Simulation summary

## orthorhombic TiIrGe in Pnma
r²SCAN results
field gradient Vzz (Ti): -2.06 ×10²¹ V/m²
field gradient's asymmetry (Ti): 0.51
quadrupole coupling size (Ti): 12.3 MHz
highest NQR line (Ti): 2.56 MHz
field gradient Vzz (Ge): 3.20 ×10²¹ V/m²
field gradient's asymmetry (Ge): 0.21

## rhombohedral La$_{3}$YO$_{6}$ in R$\bar{3}$
r²SCAN results
field gradient Vzz (La): -13.8 ×10²¹ V/m²
field gradient's asymmetry (La): 0.26
quadrupole coupling size (La): 68.8 MHz
highest NQR line (La): 14.6 MHz

## rhombohedral Sr$_{3}$CdPtO$_{6}$ in R$\bar{3}$c
r²SCAN results
field gradient Vzz (O): 10.5 ×10²¹ V/m²
field gradient's asymmetry (O): 0.47
quadrupole coupling size (O): 6.51 MHz
highest NQR line (O): 1.88 MHz

## trigonal InGeO$_{3}$ in P$\bar{3}$1m
r²SCAN results
field gradient Vzz (In): 2.28 ×10²¹ V/m²
field gradient's asymmetry (In): 0.00
quadrupole coupling size (In): 42.6 MHz
highest NQR line (In): 7.10 MHz
field gradient Vzz (Ge): -6.13 ×10²¹ V/m²
field gradient's asymmetry (Ge): 0.00

## tetragonal ScZrPd$_{2}$ in P4/mmm
r²SCAN results
field gradient Vzz (Sc): 1.12 ×10²¹ V/m²
field gradient's asymmetry (Sc): 0.00
quadrupole coupling size (Sc): 5.96 MHz
highest NQR line (Sc): 1.28 MHz
field gradient Vzz (Zr): -0.84 ×10²¹ V/m²
field gradient's asymmetry (Zr): 0.00

## hexagonal Ti$_{4}$GaSiC$_{2}$ in P$\bar{6}$m2
r²SCAN results
field gradient Vzz (C): 0.21 ×10²¹ V/m²
field gradient's asymmetry (C): 0.00

## orthorhombic Sc$_{2}$AgGa$_{3}$ in Fmmm
r²SCAN results
field gradient Vzz (Ag): 7.91 ×10²¹ V/m²
field gradient's asymmetry (Ag): 0.00

## cubic Ba$_{2}$NiAgZn$_{6}$ in Fm$\bar{3}$m
r²SCAN results
field gradient Vzz (Ba): 0.00 ×10²¹ V/m²
field gradient Vzz (Ni): 0.00 ×10²¹ V/m²
field gradient Vzz (Ag): 0.00 ×10²¹ V/m²
field gradient Vzz (Zn): -10.9 ×10²¹ V/m²
field gradient's asymmetry (Zn): 0.00
quadrupole coupling size (Zn): 32.0 MHz

## monoclinic YAg(SO$_{4}$)$_{2}$ in P2$_{1}$/m
r²SCAN results
field gradient Vzz (Ag): -8.98 ×10²¹ V/m²
field gradient's asymmetry (Ag): 0.85
field gradient Vzz (Y): 5.73 ×10²¹ V/m²
field gradient's asymmetry (Y): 0.58

## V3W2Mo in Cmmm
r²SCAN results
field gradient Vzz (Mo): -3.87 ×10²¹ V/m²
field gradient's asymmetry (Mo): 0.98
quadrupole coupling size (Mo): 2.06 MHz
highest NQR line (Mo): 0.547 MHz

## SrCeEuNbO6 in P-1
r²SCAN+U results
field gradient Vzz (Sr): -5.12 ×10²¹ V/m²
field gradient's asymmetry (Sr): 0.50
quadrupole coupling size (Sr): 37.8 MHz
highest NQR line (Sr): 6.17 MHz
field gradient Vzz (Eu): -12.6 ×10²¹ V/m²
field gradient's asymmetry (Eu): 0.52

## Ba2Bi3Sb2 in C2/m
r²SCAN+rVV10 results
field gradient Vzz (Ba): -4.72 ×10²¹ V/m²
field gradient's asymmetry (Ba): 0.51
quadrupole coupling size (Ba): 26.9 MHz
highest NQR line (Ba): 14.0 MHz
field gradient Vzz (Sb): -25.1 ×10²¹ V/m²
field gradient's asymmetry (Sb): 0.87

## tetragonal YAl$_{11}$ in I4$_{1}$/amd
r²SCAN results
field gradient Vzz (Y): 0.93 ×10²¹ V/m²
field gradient's asymmetry (Y): 0.00

## orthorhombic ZnInON in Pca2$_{1}$
r²SCAN results
field gradient Vzz (Zn): -4.24 ×10²¹ V/m²
field gradient's asymmetry (Zn): 0.23
quadrupole coupling size (Zn): 12.5 MHz
highest NQR line (Zn): 3.72 MHz
field gradient Vzz (In): 8.74 ×10²¹ V/m²
field gradient's asymmetry (In): 0.18

## cubic NaBC$_{4}$N$_{4}$ in Fd$\bar{3}$m
r²SCAN results
field gradient Vzz (Na): 0.00 ×10²¹ V/m²
field gradient Vzz (B): 0.00 ×10²¹ V/m²
field gradient Vzz (C): -4.74 ×10²¹ V/m²
field gradient's asymmetry (C): 0.00
field gradient Vzz (N): -8.59 ×10²¹ V/m²
field gradient's asymmetry (N): 0.00

## Sb2TeS5 in Cmcm
r²SCAN+rVV10 results
field gradient Vzz (Sb): -18.8 ×10²¹ V/m²
field gradient's asymmetry (Sb): 0.41
quadrupole coupling size (Sb): 247 MHz
highest NQR line (Sb): 71.9 MHz
field gradient Vzz (Te): -22.4 ×10²¹ V/m²
field gradient's asymmetry (Te): 0.25

## La2MnAl3 in P63/mmc
r²SCAN results
field gradient Vzz (La): 14.7 ×10²¹ V/m²
field gradient's asymmetry (La): 0.09
quadrupole coupling size (La): 73.3 MHz
highest NQR line (La): 15.7 MHz
field gradient Vzz (Mn): -0.79 ×10²¹ V/m²
field gradient's asymmetry (Mn): 0.32

## orthorhombic YNiZn$_{2}$ in Cmcm
r²SCAN results
field gradient Vzz (Zn): -2.59 ×10²¹ V/m²
field gradient's asymmetry (Zn): 0.95
quadrupole coupling size (Zn): 7.65 MHz
highest NQR line (Zn): 2.04 MHz

## monoclinic PbGe$_{5}$Br$_{12}$ in C2/m
r²SCAN+rVV10 results
field gradient Vzz (Pb): 4.63 ×10²¹ V/m²
field gradient's asymmetry (Pb): 0.00

## orthorhombic Ba$_{2}$Pd$_{4}$Al$_{3}$ in Cmce
r²SCAN results
field gradient Vzz (Ba): -10.3 ×10²¹ V/m²
field gradient's asymmetry (Ba): 0.51
quadrupole coupling size (Ba): 58.7 MHz
highest NQR line (Ba): 30.6 MHz

## Ca6N3HI2 in P-3m1
r²SCAN results
field gradient Vzz (H): 0.00 ×10²¹ V/m²
field gradient Vzz (I): 26.4 ×10²¹ V/m²
field gradient's asymmetry (I): 0.00
quadrupole coupling size (I): 439 MHz
highest NQR line (I): 132 MHz

## Hf6ZnSe2 in P-62m
r²SCAN results
field gradient Vzz (Zn): -6.73 ×10²¹ V/m²
field gradient's asymmetry (Zn): 0.00
quadrupole coupling size (Zn): 19.9 MHz
highest NQR line (Zn): 5.96 MHz
field gradient Vzz (Se): -0.20 ×10²¹ V/m²
field gradient's asymmetry (Se): 0.00

## monoclinic Ba$_{2}$Rh$_{2}$Sn in C2/c
r²SCAN results
field gradient Vzz (Sn): -4.40 ×10²¹ V/m²
field gradient's asymmetry (Sn): 0.44

## tetragonal Au$_{2}$Zn$_{2}$Sn in P4/mbm
r²SCAN results
field gradient Vzz (Zn): 2.54 ×10²¹ V/m²
field gradient's asymmetry (Zn): 0.85
quadrupole coupling size (Zn): 7.50 MHz
highest NQR line (Zn): 2.03 MHz
field gradient Vzz (Sn): -15.2 ×10²¹ V/m²
field gradient's asymmetry (Sn): 0.00